First-principles data

Calculations on a vacancy of Se next to a vacancy of Zn in zinc-blende ZnSe (F-43m) (charge -2, atom: Se with 3 Zn at 2.38 to 2.39 Å, 2.3 Å from the defect) with r2SCAN ΔSCF (remark: such values missed their lab check, which had only other elements) yield a Se 3d binding energy shift with respect to the pristine bulk of -1.34 eV, an initial-state term of ΔEB(Se 3d) (defective minus perfect crystal) of -1.37 eV and a core-hole screening component of the selenium 3d XPS chemical shift vs. the defect-free crystal of 0.03 eV.
Calculations on Ga on As's site next to Se on As's site in zinc-blende GaAs (F-43m) (charge -1, atom: Se with 4 Ga at 2.51 to 2.65 Å, part of the defect) with PBEsol ΔSCF on r2SCAN geometries (remark: such values missed their lab check, which had only other elements; one k-point can split like atoms by about 0.3 eV) yield a Se 3d core-level shift with respect to Se_As in the +1 charge state of -0.54 eV.